DFT results

HSE06@PBE predicts that an isolated sheet of r-boron nitride (R3m, #160) (3-layer stack) (remark: doubtful) has an ionization potential of 6.68 eV.
PBE gives a neutral indium-site vacancy (V_In) in AlCu2InO4 (P-3m1, #164) (32-atom host supercell, chemical potentials taken from the elemental phases) a defect formation energy of 4.82 eV.
MACE-MPA-0 (machine-learned potential) predicts that TaW2CN2 (Amm2, #38) has a volume of 10.3 Å³ per atom.
PBEsol predicts that a (010)-oriented surface of SnGe2C3 (Imm2, #44) (film thickness: 5.0 Å, termination: H) has a distance between the film's outermost nuclei other than H of 3.452 Å and a shortest distance between two atoms other than H of 1.957 Å.